With r2SCAN meta-GGA, we obtain for orthorhombic Lu2Mo3Si4 (space group Pnma, No. 62) an electrons per atom (filled shells, Lu 5d) of 2.4, a band centre from the Fermi level (filled shells, Lu 5d) of -3.20 eV, an electrons per atom (filled shells, Lu 4f) of 14, a band centre from the Fermi level (filled shells, Lu 4f) of -4.58 eV, an electrons per atom (filled shells, Mo 4d) of 5.5 and a band centre from the Fermi level (filled shells, Mo 4d) of -2.65 eV.
Calculations on tetragonal Y2ScInN (space group P4/mmm, No. 123) with r2SCAN meta-GGA yield an electrons per atom (filled shells, Y 4d) of 1.9, a band centre from the Fermi level (filled shells, Y 4d) of -2.46 eV, an electrons per atom (filled shells, Sc 3d) of 1.6, a band centre from the Fermi level (filled shells, Sc 3d) of -2.12 eV, an electrons per atom (filled shells, In 5s) of 1.1 and a band centre from the Fermi level (filled shells, In 5s) of -6.14 eV.
With r2SCAN meta-GGA, we obtain for tetragonal Y5Cu2Au3Al15 (space group I4mm, No. 107) an electrons per atom (filled shells, Y 4d) of 2.2, a band centre from the Fermi level (filled shells, Y 4d) of -2.25 eV, an electrons per atom (filled shells, Cu 3d) of 9.7, a band centre from the Fermi level (filled shells, Cu 3d) of -3.94 eV, an electrons per atom (filled shells, Au 5d) of 9.5 and a band centre from the Fermi level (filled shells, Au 5d) of -6.01 eV.
Calculations on Ca2Rh4GaSn3 (space group P-4m2) with r2SCAN meta-GGA yield an electrons per atom (filled shells, Rh 4d) of 8.6, a band centre from the Fermi level (filled shells, Rh 4d) of -2.43 eV, an electrons per atom (filled shells, Ga 4s) of 1.3, a band centre from the Fermi level (filled shells, Ga 4s) of -6.57 eV, an electrons per atom (filled shells, Ga 4p) of 2.2 and a band centre from the Fermi level (filled shells, Ga 4p) of -3.21 eV.
Calculations on La2RhAu (space group Amm2) with r2SCAN meta-GGA yield an electrons per atom (filled shells, La 5d) of 2.2, a band centre from the Fermi level (filled shells, La 5d) of -2.26 eV, an electrons per atom (filled shells, La 4f) of 0.2, a band centre from the Fermi level (filled shells, La 4f) of -2.16 eV, an electrons per atom (filled shells, Rh 4d) of 8.4 and a band centre from the Fermi level (filled shells, Rh 4d) of -2.35 eV.
Calculations on C16H12ClNO3 (space group P-1) with r2SCAN+rVV10 yield an electrons per atom (filled shells, N 2p) of 3.6, a band centre from the valence band top (filled shells, N 2p) of -6.13 eV, an electrons per atom (filled shells, Cl 3p) of 5.1 and a band centre from the valence band top (filled shells, Cl 3p) of -3.46 eV.
Calculations on RbY(SO4)2 (space group P-3) with r2SCAN meta-GGA yield an electrons per atom (filled shells, O 2p) of 4.9 and a band centre from the valence band top (filled shells, O 2p) of -2.53 eV.
Calculations on trigonal RbFe(SeO4)2 (space group P321, No. 150) with r2SCAN+U yield an electrons per atom (filled shells, O 2p) of 4.9 and a band centre from the valence band top (filled shells, O 2p) of -2.27 eV.